DFT results

According to r2SCAN+U, V$_5$W(PO$_4$)$_6$ in #1 has a mean net atomic charge of V from Bader analysis of 1.90 e, a mean net atomic charge of W from Bader analysis of 2.97 e, a mean net atomic charge of P from Bader analysis of 3.90 e and a mean net atomic charge of O from Bader analysis of -1.49 e. At the r²SCAN level, Li$_2$TiOS$_2$ in #14 shows an O quadrupolar coupling magnitude of 0.429 MHz and a highest O NQR frequency of 0.115 MHz. According to r2SCAN+U, LiWMoO$_3$(PO$_4$)$_2$ in #8 has a CBM effective mass of 6.30 m_0. At the HSE06 level, RbYPuBr6 in P-31c shows a theoretical E$_g$ (direct) of 1.66 eV. According to r²SCAN, Zr$_6$P$_2$S in #12 has an average volume per atom of 19.4 Å³/atom. According to r2SCAN+rVV10, YScSe$_3$ in #146 has a theoretical E$_g$ of 1.66 eV. At the HSE06 level, Mn12O5F19 in P1 shows a largest absolute integrated magnetization in any Mn atomic sphere of 4.22 Bohr magnetons and a largest absolute integrated magnetization in any O atomic sphere of 0.11 Bohr magnetons. At the r2SCAN+U+rVV10 level, Fe(OH)Cl in #14 shows a CBM effective mass of 24.00 m_0. According to r²SCAN, Ag$_2$Au$_8$Zn in #12 has an electric field gradient (EFG) V$_{zz}$ at silver nuclei of -1.04 ×10²¹ V/m², a (V$_{xx}$ − V$_{yy}$)/V$_{zz}$ at the Ag site of 0.61, an electric field gradient (EFG) V$_{zz}$ at zinc nuclei of 0.64 ×10²¹ V/m², a (V$_{xx}$ − V$_{yy}$)/V$_{zz}$ at the Zn site of 0.76, a Zn quadrupolar coupling magnitude of 1.90 MHz and a highest Zn NQR frequency of 0.522 MHz. According to HSE06, Pb$_2$Bi$_2$Te$_4$S in #164 has a theoretical E$_g$ (direct) of 0.96 eV, a bandgap calculated with spin–orbit coupling (SOC) of 0.07 eV and a theoretical minimum direct band gap with spin-orbit coupling of 0.07 eV. According to r²SCAN, Mg4AuIn2 in I4/mmm has a shear modulus of 23.9 GPa, a Young's modulus of elasticity of 62.3 GPa, a lateral contraction ratio ν of 0.31, a theoretical density of 5.60 g/cc, a B of 53.4 GPa and a universal anisotropy index A^U of 0.16. According to r2SCAN+rVV10, Sr$_6$Bi$_2$SbN in #14 has a VB1–VB2 splitting of 0.00 eV.